First-principles data

formula & symmetry & case & method & remark & result \\
\hline
MnZn3Te4 & P-42m & - & DFT (LDA) & doubtful: it includes the strain energy of another functional's geometry & formation energy -0.27 eV per atom \\
ZnCdYLa & No. 99 & - & N12 & - & density of states within about 0.2 eV of the Fermi level 1.148 states/eV per atom; mean Fermi velocity 2.131 10⁵ m/s; shear modulus (Hill average) 22.32 GPa; Young's modulus (Hill average) 58.69 GPa; elastic constant C11 66.48 GPa; elastic constant C12 44.33 GPa \\
Ga3In3Ba4Si2 & No. 44 & - & PET-OMat-S (machine-learned potential) & - & highest zone-centre vibration of the computed cell 281.0 cm⁻¹ \\
HfSnO3 & No. 167 & - & DFT-r2SCAN & - & density 8.400 g/cm³; mean distance to the nearest neighbour 2.163 Å; lattice constant a 5.788 Å; lattice constant c 14.11 Å; shortest distance from Sn to another atom 2.461 Å \\
CuIr2Y2 & No. 71 & -3% uniaxial strain parallel to [010] & DFT-r2SCAN & - & volume 19.4 Å³ per atom \\
TiTaN2 & No. 189 & - & PET-OMAD-S (machine-learned potential) & - & bulk modulus 281 GPa \\
Sn3NiBa & No. 107 & biaxially strained by +2% in the (001) plane & r²SCAN+SOC & - & density of states within about 0.2 eV of the Fermi level 0.396 states/eV per atom; energy relative to the unstrained cell 7.467 meV/atom; mean in-plane stress, positive in tension 2.124 GPa \\
AlPOTeSe2 & No. 1 & - & PBEsol+D3(BJ) & doubtful: it includes the strain energy of another functional's geometry & energy of mixing from AlPOSe3 and AlPOTe3 in the P1 structure 8.070 meV/atom \\